DFT results

r2SCAN+rVV10//rev-vdW-DF2 run on elementary step SiH2I2* → SiHI2* + H* on the Pt-precovered (17.7 per nm²) Si-terminated PtSi(011) surface, axes b < a < c, A = 1.58 nm² (remark: the same calculation in rev-vdW-DF2 missed its lab check on clean surfaces' barriers; the saddle is mainly another motion than the bond's breaking) finished: apparent activation barrier, referenced to the gas-phase reactant = -1.47 eV, change in transition-state energy from the clean surface, with both energies relative to the gas = -1.17 eV
r2SCAN+rVV10//rev-vdW-DF2 run on the reaction H2O* → OH* + H* on Ru(10-15) precovered with 1.8 PhEt per nm², 1.69 nm² cell, PhEt: ethylbenzene (remark: the same calculation in rev-vdW-DF2 missed its lab check on clean surfaces' barriers; any barrier to entering the layer is left out) finished: apparent activation barrier, referenced to the gas-phase reactant = -0.03 eV
RPBE//rev-vdW-DF2 run on the reaction Si3H8* → SiH3SiH2* + SiH3* on Si-terminated tetragonal MoSi2(112) precovered with 1.8 C6H6 per nm², 1.65 nm² cell (remark: only an estimate, as no saddle converged) finished: apparent activation barrier, referenced to the gas-phase reactant = 1.25 eV
RPBE//rev-vdW-DF2 run on surface reaction Ta(CH3)3Cl2_ad → Ta(CH3)3Cl_ad + Cl_ad on Si-terminated TaSi2(10-12) in the presence of 17.7 coadsorbed Ta per nm², A = 1.53 nm² (remark: the layer has a lower arrangement that the search missed; the barrier may be far too high, as the path may not begin at the reactant's lowest pose; the surface itself rearranges) finished: apparent activation barrier, referenced to the gas-phase reactant = -2.66 eV, change in transition-state energy from the clean surface, with both energies relative to the gas = -3.76 eV